First-principles data

BaSrZr2O6 (P4/mmm) | revPBE | electron band mass 0.51 m_e